Simulation summary

Cs3MgCo2FeO8 (space group P-4, tetragonal)
functional: HSE06
site magnetic moment (max.): 3.62 Bohr magnetons
saturation magnetic polarisation Js: 0.00 T
energy of the lowest non-ferromagnetic order relative to the ferromagnetic state: -319 meV per magnetic atom

vanadium molybdenum oxide V2MoO5 (space group Cmcm, orthorhombic)
functional: r2SCAN+U
enthalpy of formation: -2.30 eV per atom

zinc tungsten oxide Zn3WO5 (space group Cmc2_1, orthorhombic)
functional: r2SCAN
mass per unit volume: 7.15 g cm⁻³
energy above the convex hull of competing phases: 170 meV atom⁻¹
cohesive energy per atom: 4.59 eV per atom

cobalt tin bromide Co2SnBr6 (space group I4mm, tetragonal), (112) surface
functional: r2SCAN+rVV10
remark: perhaps lowered by a distortion
specific surface energy: 0.23 J/m²

Fe-Be compound FeBe2 (space group Fd-3m, cubic)
functional: r2SCAN
mass per unit volume: 4.73 g cm⁻³
energy above the convex hull of competing phases: 6 meV atom⁻¹
cohesive energy per atom: 4.31 eV per atom
electronic density of states at the Fermi level N(EF): 0.31 per eV per atom
measured: FeBe2 (P63/mmc): density 4.632 g/cm³ (X-ray density)

LiMgHfNbO6 (space group R3, rhombohedral)
functional: r2SCAN
enthalpy of formation: -3.09 eV per atom

Ir-Fe-Ga compound Ir2FeGa (space group Cmcm, orthorhombic)
functional: r2SCAN
theoretical energy gap: 0.00 eV

palladium selenide Pd5Se (space group C2/m, monoclinic)
functional: r2SCAN
theoretical energy gap: 0.00 eV

lutetium copper iron oxide Lu2CuFeO5 (space group R3m, rhombohedral)
functional: r2SCAN+U
spin-spiral stabilization energy relative to the most stable collinear configuration: 10.3 meV per magnetic atom
twist rate of the spin spiral: 351 ° per nm
modulation period of the spiral spin structure: 10 angstrom
angular deviation δθ from collinearity for the nearest twisted spin pair in the magnetic spiral: 60 °

V-Pd-Cu compound V4Pd5Cu (space group P4/m, tetragonal)
functional: PBEsol
incompressibility: 213 GPa

vanadium cobalt nickel silicide V3CoNi2Si3 (space group P2_1/c, monoclinic)
functional: r2SCAN
site magnetic moment (max.): 1.25 Bohr magnetons
saturation magnetic polarisation Js: 0.00 T
magnitude of the spin polarisation of the Fermi-level density of states: 0.00 %

Cs8CrO5(N3)3F (space group P1, triclinic)
functional: r2SCAN+rVV10
incompressibility: 18 GPa

ruthenium tungsten oxide RuWO5 (space group C2/m, monoclinic)
functional: r2SCAN+rVV10
enthalpy of formation: -1.51 eV per atom

strontium lanthanum copper nitride SrLaCuN2 (space group Cmmm, orthorhombic)
functional: r2SCAN
enthalpy of formation: -0.93 eV per atom

manganese aluminum carbide Mn20Al3C6 (space group Fm-3m, cubic)
functional: r2SCAN
theoretical energy gap: 0.00 eV

RbCdInBi2 (space group Cmme)
functional: r2SCAN with spin-orbit coupling
signed inversion gap at the r2SCAN level (positive if normal, negative if inverted): -0.05 eV